First-principles data

K2S2O5 (P21/m) / HSE06 hybrid DFT (remark: without LO-TO splitting) / ω_max(Γ): 1216 cm^-1
BrF5 (Cmc21), P = 3 GPa / rVV10 / calculated E_g (direct): 2.876 eV
TiNbWAl intermetallic (P4mm) / HSE06 hybrid DFT / N(E) within ~0.2 eV of E_F: 0.386 states/eV per atom / average electron speed at the Fermi level: 3.041 10⁵ m/s / G_Hill: 74.19 GPa / Young's modulus E in the Hill approximation: 195.1 GPa / stiffness matrix element C11: 284.8 GPa / stiffness matrix element C12: 144.1 GPa
Cd2HgZn3Se6 (cadmium mercury zinc selenide) (P3m1) / HSE06 hybrid DFT / conduction-band effective mass: 0.10 mₑ
SrLuAgS3 (strontium lutetium silver sulfide) (Cmcm) / r2SCAN meta-GGA / mean electronic dielectric constant ε_∞: 5.867 / direction-averaged n(0): 2.422
Hf3MoN4 (I4/mmm) / PET-OMAD-S (machine-learned potential) / ΔH_f: -1.54 eV per atom
AuAs (gold arsenide) (P-3m1) / RPA@r2SCAN / ΔH_f: 0.14 eV per atom
PtSi2 (platinum silicide) (Pnnm) / DFT-LDA / N(E) within ~0.2 eV of E_F: 0.343 states/eV per atom